Calculations on an O vacancy in amorphous In-Zn oxide (In:Zn = 1:5) with HISS (remark: a learned potential made the glass; not checked against measurements) yield a σ(Em) for long-range migration from the deepest site, over samples, q = +2 of 0.24 eV.
With DD-PBE0, we obtain for interstitial H in amorphous Ga-Zn oxide (Ga:Zn = 1:5) (remark: a learned potential made the glass; the activation energy is too high, to judge by measurements) a σ(Em) for long-range migration from the deepest site, over samples, q = +1 of 0.19 eV.
With r2SCAN, we obtain for vacant O site in amorphous In–Ga–Zn oxide (In:Ga:Zn = 4:2:3) (remark: a learned potential made the glass; not checked against measurements) a σ(Em) for long-range migration from the deepest site, over samples, q = +2 of 0.14 eV.
Calculations on an O vacancy in amorphous In-Ga oxide (In:Ga = 1:2) with HSE06 (remark: a learned potential made the glass; not checked against measurements) yield a σ(Em) for long-range migration from the deepest site, over samples, q = +2 of 0.36 eV.